Task: estimate the HSE06 result for S on C's site in C (Fd-3m) (charge +1, 1 unpaired electron) (remark: from a small supercell, whose images affect the defect strongly).
Answer: radial distance R of the 3 nearest C atoms from S 1.67 Å and S–C distance (4th nearest C atom) 1.79 Å